Computed values

Compound; Case; Functional; Remark; Solution energy (against bulk Pd) [eV]
additional palladium atom in the amorphous Ta4N matrix; geometry-optimized from the largest cavities, site average; RPBE on r²SCAN geometries; "not checked against measurements; a learned potential made the glass"; -0.57